Calculations on the etch step (*O)SiF3 + NF3(g) → *ONF2 + SiF4(g) (NF3 breaking the last Si-O back bond; once the site has reacted with 1 HF) on amorphous SiO2 with 4.1 F per nm² (at the Si that starts bonded to F at 1.56, F at 1.57, F at 1.57 and O at 1.61 Å, whose 1.61 Å bond breaks, 1.45 nm² cell) with r²SCAN+rVV10 (remark: one patch of a glass that a learned potential made; one site of one small amorphous model; the surface is metastable, as it has a lower form) yield a ZPE correction to the activation energy from the adsorbed state of -0.03 eV, a ZPE correction to the transition-state energy relative to the separated reactants of -0.01 eV, a zero-point vibrational energy (ZPVE) correction to the pre-reaction adsorption energy of 0.02 eV and a change in zero-point energy from isolated reactants to isolated products of 0.00 eV.
Calculations on sphalerite-type AlN with Ca and Ge occupying 25% and 25% of the cation sublattice, respectively (stress-free, Al<sub>24</sub>Ca<sub>12</sub>Ge<sub>12</sub>N<sub>48</sub> SQS supercell, one configuration) with GGA-PBEsol (remark: not checked against measurements) yield a cell length a of 4.599 angstrom.
With r²SCAN-D4//ωB97X-D3(BJ), we obtain for the gas-phase oxygen transfer Ir(EtCp)(CO) + N2O → IrO(EtCp)(CO) + N2 (remark: the same calculation in ωB97M-V missed its lab check on activation energies; strong spin-orbit coupling is left out; a far lower saddle may exist) a 298 K enthalpy of the transition structure for elementary step 2 of 2 on the singlet PES relative to infinitely separated reactants of -37.5 kJ mol⁻¹.
With r2SCAN meta-GGA, we obtain for O_i point defect near the interface of a-Al<sub>2</sub>O<sub>3</sub> on a-InGa<sub>3</sub>Zn<sub>2</sub>O<sub>8</sub> (0.2 Å into amorphous Al<sub>2</sub>O<sub>3</sub> from interface 1, bonded to 1 Ga + 1 O at charge +1 and to 2 Ga + 1 Zn at charge -2) (remark: one site in one model; its depth differs with its charge; the same calculation in HSE06 missed its lab check) a spacing of the (q/q−1) and (q+1/q) charge transition levels, U_eff = ε(q/q−1) − ε(q+1/q), at q = 0 of 0.66 eV and a spacing of the (q/q−1) and (q+1/q) charge transition levels, U_eff = ε(q/q−1) − ε(q+1/q), at q = -1 of -0.36 eV.
With LC-ωPBE-D3(BJ)/SMD//B3LYP-D4, we obtain for the aqueous oxidation of the Ga-As bond of Ga(OH)2(H2O)-AsH2 (a cluster model of GaAs) by H2O2 (3 further explicit waters, etchant at 1 mol/L, multistep oxidation) (remark: this method missed its lab check; includes the metal's uptake of water; the metal may hold too few waters) a Gibbs energy of the first transition state relative to the separated reactants (Ga-O forms, Ga-O breaks and 3 H transfers, 25 °C) of 38.2 kJ/mol, a Gibbs energy with respect to the infinitely separated reactants of the intermediate with the bond intact and a new group other than water coordinated to the metal at 25 °C of 5.2 kJ mol⁻¹ and a Gibbs energy of the second transition state relative to the separated reactants (Ga-O forms, As-O forms, Ga-As breaks and O-O breaks, 25 °C) of 140.7 kJ/mol.
With r²SCAN on r²SCAN+rVV10 geometries, we obtain for a free-standing (001) film of 6 cation layers cut from polar orthorhombic (Pca21) ZrO2 (polar axis c, bare, faces named by its polarization as cut) (remark: not checked against measurements; the film left that phase as it relaxed, and what it became depends on the search) a surface excess energy per unit area relative to the parent crystal, averaged over both sides of 1.426 J/m² and an energy difference E − E<sub>m</sub> (m: bulk monoclinic P21/c phase) of 446.0 meV per cation.
Calculations on W diffusion along the coincidence interface of Mo(110) with Si-terminated 3C-SiC(111) (surface cell ratio 6:5, misorientation 19.5°, ε1 = 2.3% and ε2 = 0.2% in SiC) with RPBE (remark: the same calculation in r2SCAN missed its lab check; an idealized interface; may depend on the cell's width) yield an activation enthalpy of diffusion in the [-111] direction, including any defect formation enthalpy of 3.20 eV, an activation enthalpy of diffusion in the [1-12] direction, including any defect formation enthalpy of 3.21 eV, a change in diffusion activation energy from bulk to boundary (direction of lowest activation energy) of -1.01 eV and an activation enthalpy of s·δ·D<sub>gb</sub> relative to volume diffusion, lowest-energy direction of -1.01 eV.
With HSE06 hybrid DFT, we obtain for the (N<sub>i</sub>–Al<sub>Ga</sub>) defect complex in wurtzite GaN (P6<sub>3</sub>mc) (global-minimum configuration found for each charge state) (remark: not checked against measurements) a relaxation volume of the defect with charge 0 of 8.8 Å^3, a formation energy sensitivity to equibiaxial tensile strain in the (001) plane for the defect with charge 0, ∂E<sub>form</sub>/∂ε of -180 meV/%, a lowest slope of formation energy vs. tensile strain among defect orientations, uniaxial stress along [100], charge 0 of -100 meV/% and a highest slope of formation energy vs. tensile strain among defect orientations, uniaxial stress along [100], charge 0 of -1 meV/%.
Calculations on an O atom (bonded to 2 In and 2 Zn; 3.49 Å from the defect) at an O vacancy holding one H (charge -1; as H on metal; the missing O was bonded to 2 In, 1 Ga and 1 Zn; nearest metals Ga at 1.8 Å, In at 2.1 Å, In at 2.2 Å, Zn at 2.2 Å and In at 3.5 Å) in amorphous oxide with a metal composition of In:Ga:Zn = 5:1:3 with r2SCAN meta-GGA (remark: such values missed their lab check; a learned potential made the glass; it may ionize in a larger cell; metals trap two of the electrons, and in HSE06 such forms are almost never as stable as charge +1) yield a ¹⁷O C_Q of -3.15 MHz and an asymmetry parameter η of the electric field gradient tensor of 0.66.
Calculations on an O atom (bonded to 3 In and 1 Zn; 3.12 Å from the defect) at interstitial H (charge -1; as a hydroxyl; nearest metals Zn at 2.5 Å, Zn at 2.6 Å, In at 2.7 Å, In at 2.7 Å and In at 2.8 Å) in amorphous In-Zn oxide (In:Zn = 5:1) with r2SCAN meta-GGA (remark: not checked against measurements; a learned potential made the glass; it may ionize in a larger cell; metals trap two of the electrons, and in HSE06 such forms are almost never as stable as charge +1; without the cell's charged background, about 0.2 eV higher per unit of positive charge; with the core hole its sign may differ) yield an initial-state contribution to the O 1s binding energy shift from the average over O atoms in the defect-free film of 0.00 eV and an O 1s binding energy shift without final-state effects, relative to the same atom in the absence of the defect of -0.03 eV.
Calculations on Si<sub>2</sub>N<sub>2</sub>O (Cmc2<sub>1</sub>) (sinoite structure (lattice parameters c < b < a), tension along [010] under uniaxial stress) with r2SCAN meta-GGA yield a separation of the silicon–nitrogen neighbours most extended by the load at 0% applied tensile strain of 1.728 angstrom, a separation of the silicon–nitrogen neighbours most extended by the load at 1% applied tensile strain of 1.732 angstrom, a separation of the silicon–nitrogen neighbours most extended by the load at 2.5% applied tensile strain of 1.739 angstrom, a separation of the silicon–nitrogen neighbours most extended by the load at 5% applied tensile strain of 1.751 angstrom, a separation of the silicon–nitrogen neighbours most extended by the load at 7.5% applied tensile strain of 1.766 angstrom and a separation of the silicon–nitrogen neighbours most extended by the load at 10% applied tensile strain of 1.783 angstrom.
With RPBE on r²SCAN geometries, we obtain for an Re atom inserted into amorphous Ta<sub>50</sub>C<sub>25</sub>N<sub>25</sub> (atom relaxed after insertion at the largest voids, unweighted mean over sites) (remark: not checked against measurements; a learned potential made the glass; the glass settled further at some sites) a solution energy relative to bulk Re of 0.78 eV.
Calculations on the (Zr<sub>Hf</sub>–Si<sub>Hf</sub>) defect complex in monoclinic HfO<sub>2</sub> (charge -1, C1 symmetry, local vibrational mode: the 2nd highest of 2, mainly a stretch of O-Si) with r2SCAN meta-GGA (remark: its lab check passed, but had no case like this; may lie within the host's longitudinal optical band) yield a harmonic wavenumber ν̃ of 844 cm^-1 and a harmonic frequency with the defect's ²⁸Si replaced by ³⁰Si of 839 cm^-1.
With binary-encounter-Bethe (BEB) theory on G0W0 levels//ωB97X-D3(BJ), we obtain for gaseous Sn(tBu)(NMe2)2 (name: (tert-butyl)bis(dimethylamido)tin) (remark: not checked against measurements) a rate coefficient for ionization by electron impact (Maxwell–Boltzmann distribution, k_BT_e = 2 eV) of 1.7e-15 m³/s, a rate coefficient for ionization by electron impact (Maxwell–Boltzmann distribution, k_BT_e = 3 eV) of 1e-14 m³/s, a rate coefficient for ionization by electron impact (Maxwell–Boltzmann distribution, k_BT_e = 5 eV) of 5.5e-14 m³/s and a rate coefficient for ionization by electron impact (Maxwell–Boltzmann distribution, k_BT_e = 10 eV) of 2.6e-13 m³/s.
With transition-state theory on PBE0-D3(BJ), we obtain for the gas-phase reaction AlMeCl2 + HF → AlFCl2 + CH4 (remark: not checked against measurements; the reactants first form a complex; the barrier from the reactants' complex may be much higher) a lg(k′/s⁻¹) at 200 °C and 100 Pa coreactant partial pressure, pseudo-first-order of 4.5, a lg(k′/s⁻¹) at 300 °C and 100 Pa coreactant partial pressure, pseudo-first-order of 4.1 and a lg(k′/s⁻¹) at 400 °C and 100 Pa coreactant partial pressure, pseudo-first-order of 3.9.
Calculations on the point defect Cr<sub>Dy</sub> in Dy<sub>2</sub>O<sub>3</sub> (Ia-3) (8a site, CN = 6 (O), d<sub>avg</sub> = 2.28 Å) with r²SCAN with HSE06 band edges (remark: this method missed its lab check) yield a lowest charge state that is stable of -1 e.
Calculations on Ru(CH2CHCHCH2)(PhEt) adsorbed on Ru(10-15) precovered with 11.8 H per nm² (1.69 nm² cell, PhEt: ethylbenzene) with rev-vdW-DF2 (remark: this method missed its lab check on clean surfaces; an adsorbate's ring lies on the surface, and has nearly left its metal) yield an adsorption energy (negative values indicate binding) of -3.06 eV and an E<sub>ads</sub> − E<sub>ads</sub>(clean surface), positive if weaker of 1.45 eV.
Calculations on the point defect B<sub>Se</sub> in cubic ZnSe with DD-RSH-CAM yield a B–Se nearest-neighbour bond length for charge +3 of 1.98 angstrom and a Δr(B) from the lattice site, q = +3 of 2.38 angstrom.
With PBE0-D3(BJ)/SMD//B3LYP-D4, we obtain for the aqueous cleavage of the Ge-O bond of GeF3-OSi(OH)3 (a cluster model of a silicate of Ge) by acid hydrolysis with H3O⁺ (3 further explicit waters, etchant at 1 mol/L, associative path) (remark: this method missed its lab check) an activation free energy at 25 °C (largest rise from the reactants or any earlier minimum) of 32.5 kJ mol⁻¹ and a log10 k (Eyring, per bond, k in s⁻¹, 25 °C, 1 M etchant) of 7.1.
Calculations on a shorted capacitor of wurtzite Al0.67Sc0.33N (0001) between Mo(110) electrodes (8 cation planes thick, ordered alloy with zigzag chains of the rarer cation, bcc Mo strained to fit the film, abrupt single-domain model, with 1/3 N removed and 1/3 O added for each outermost cation at its top interface, polarized away from the top interface, planes counted from the interface that the polarization points away from) with r²SCAN+rVV10 (remark: not checked against measurements) yield a LDOS at E<sub>F</sub> (cation plane 1) of 0.053 per eV per cation, a LDOS at E<sub>F</sub> (cation plane 2) of 0.0040 per eV per cation, a LDOS at E<sub>F</sub> (cation plane 3) of 0.00059 per eV per cation, a LDOS at E<sub>F</sub> (cation plane 4) of 0.00011 per eV per cation, a LDOS at E<sub>F</sub> (cation plane 5) of 0.00025 per eV per cation and a LDOS at E<sub>F</sub> (cation plane 6) of 0.0013 per eV per cation.
With B3LYP-D4/C-PCM, we obtain for the breaking of the Si-Ge bond in a cluster model of SiGe, Si(GeH<sub>3</sub>)(SiH<sub>3</sub>)(OH)-GeH<sub>3</sub>, on reaction with F⁻ in the aqueous phase (microsolvated by 3 extra waters, 1 mol/L etchant, associative route) (remark: this method missed its lab check; ωB97M-V's barriers for Ge and SiGe are far above those from measured etch rates) a free energy difference at 25 °C between the two points that fix the ωB97M-V barrier (upper minus lower) of 52.0 kJ mol⁻¹.
With transition-state theory on HSE06-D3(BJ)//r²SCAN+rVV10, we obtain for the reaction GeH4(g) + H* → GeH3* + H2(g) (exchange with a surface group; the molecule's Ge atom gives one of its own H atoms to the leaving group, and takes the surface's) at a surface Ge atom on hydrogen-terminated Ge(111) surface (cell cross-section 1.25 nm² parallel to the surface) (remark: not checked against measurements) a log10 of the gas-surface reaction rate in s⁻¹ per free site at a reactant gas pressure of 1 Torr and 300 °C of -11.8, a log10 of the gas-surface reaction rate in s⁻¹ per free site at a reactant gas pressure of 1 Torr and 400 °C of -9.2, a log10 of the gas-surface reaction rate in s⁻¹ per free site at a reactant gas pressure of 1 Torr and 500 °C of -7.3, a lg(k/s⁻¹), adsorbed state → TS, at 300 °C of -4.7 and a lg(k/s⁻¹), adsorbed state → TS, at 400 °C of -2.0.
Calculations on vanadium replacing Al in 2H-AlN (spin magnetic moments of 2 and 3 μB in charge states 0 and -1, respectively) with HSE06 hybrid DFT yield a ΔQ (0/-1) of 0.89 amu^½ Å and a max. atomic displacement, 0/-1 of 0.10 angstrom.
With RPBE//r²SCAN+rVV10, we obtain for the ligand transfer F* + B(CH3)3 → CH3* + BF(CH3)2, which hands CH3 to a top Al atom (originally bonded to 4 F and 2 O) on amorphous form of AlOF (simulation cell with a 1.39 nm² cross-section parallel to the surface) (remark: not checked against measurements; one site of one small amorphous model; the starting site has a lower form) an E<sub>ads</sub> before reaction (negative = bound) of 0.55 eV, a net reaction energy including product desorption, relative to the separated reactants of 0.94 eV and a ΔE from separated reactants to adsorbed products, prior to desorption of 2.01 eV.
With r2SCAN meta-GGA, we obtain for interstitial O near the interface of amorphous SiO2 on amorphous InGaZnO4 (4.7 Å into the amorphous InGaZnO4 from interface 1, bonded to 1 In + 1 O + 1 Zn at charge +2, bonded to 1 Ga + 1 In + 1 Zn at charge -2) (remark: one site in one model; the glass itself may hold the carrier; not converged with the cell's size; its depth differs with its charge; the same calculation in HSE06 missed its lab check) a trap energy E<sub>T</sub> − E<sub>V</sub> for the +2/+1 transition, with respect to the a-InGaZnO<sub>4</sub> valence band of 0.08 eV and a trap energy E<sub>T</sub> − E<sub>V</sub> for the +1/0 transition, with respect to the a-InGaZnO<sub>4</sub> valence band of 0.25 eV.
With HSEsol, we obtain for the (Be<sub>B</sub>–Be<sub>B</sub>) defect complex in BN (F-43m) (global-minimum configuration found for each charge state) (remark: the pair may not be bound; not checked against measurements) a relaxation volume (charge state -2, electron reservoir at the VBM) of 5.6 Å^3, a relaxation volume for q = -2, E<sub>F</sub> at the CBM of 4.6 Å^3, a minimum dE_f/dε over defect orientations for biaxial tensile strain in the (001) plane, q = -2, E<sub>F</sub> at the VBM of -232 meV/%, a maximum dE_f/dε over defect orientations for biaxial tensile strain in the (001) plane, q = -2, E<sub>F</sub> at the VBM of -209 meV/%, a strain derivative of the defect formation energy for uniaxial stress along [110] (tensile strain positive), charge state -2, E<sub>F</sub> at the VBM, minimum over defect orientations of -118 meV/% and a maximum strain derivative of the defect formation energy over orientations, uniaxial tension along [110], charge state -2, Fermi level at the VBM of -99 meV/%.
Calculations on the W/o-HfO<sub>2</sub>/W stack in short circuit ((001)-oriented Pca2_1 film, (110)-oriented metal) (8 cation planes thick, bcc W strained to fit the film, abrupt single-domain model, polarization counted from cubic fluorite, with 1 O removed for each outermost cation at its top interface, polarized away from the top interface) with RPBE on r²SCAN+rVV10 geometries (remark: not checked against measurements) yield an out-of-plane electric field in the film (negative when opposite to the polarization) of 3.6 MV/cm.
Calculations on a vacancy on the C sublattice complexed with vanadium replacing Si in 4H-SiC (P6<sub>3</sub>mc) (C(h) and Si(h) sites, M = 1 μB (q = 0) and 0 μB (q = -1)) with DD-r²SCAN (remark: the spin is unsure; a lower electronic state was found; such values missed their lab check) yield an emission FWHM at 0 K for electron capture in charge state 0 of 0.45 eV.
Calculations on a C atom (in C2H6N; bonded to 3 H and N) of reacted SiMe2(NMe2)2 (split into C4H10NSi (on Ti), 2 × H (on Ti) and C2H6N (on Ti)) on bare Ti(0001) (coverage 0.84 per nm²) with RPBE ΔSCF on r²SCAN+rVV10 geometries (remark: its lab check passed, but had no case like this; other products may be lower) yield a C 1s core-level binding energy relative to E<sub>F</sub> (calibrated against one experimental peak) of 285.63 eV.
Calculations on the band of the symmetric Ru-C stretch of CH2 bonded to C and Ru (one mode per cell) at the reacting site after the step Ru(dmbd)(CO)3 → Ru(dmbd)(CO)2* + CO* (dmbd = 2,3-dimethylbutadiene) on pristine Mo(110) (cell covering 1.1 square nanometres) with r²SCAN+rVV10 (remark: not checked against measurements; the product may have lower forms) yield an IR band intensity per simulation cell (electric field along the surface normal) of 1.6 km/mol.
Calculations on Au on Si's site next to B on Si's site in diamond cubic Si (Fd-3m) (net spin 1 μB at charge +1 and 2 μB at charge 0) with HISS (remark: the spin is unsure; such values missed their lab check) yield a vertical photoluminescence energy for electron capture at charge +1 of 0.99 eV, a vertical excitation energy from the defect level to the CBM, initial charge state 0 of 1.20 eV, a vertical photoluminescence energy for hole capture at charge 0 of 0.22 eV and a vertical optical ionization energy, hole to the valence band, initial charge state +1 of 0.43 eV.
With DD-RSH-CAM, we obtain for the point defect Au<sub>i</sub> in rhombohedral LaAlO<sub>3</sub> (remark: a lower state may be missing; this method missed its lab check on levels) a ZPL of the conduction-band-to-defect transition (initial charge state +2) of 3.61 eV, a Franck–Condon relaxation energy on electron trapping by the +2 charge state of 1.53 eV, an average phonon energy for electron capture in charge state +2 of 75 meV, a S (Huang–Rhys, lower bound) for e⁻ capture at q = +2 of 20.6, a classical CC-diagram barrier to nonradiative electron trapping by a defect of charge +2 of 0.70 eV and an emission peak energy for radiative electron capture in charge state +2 of 2.07 eV.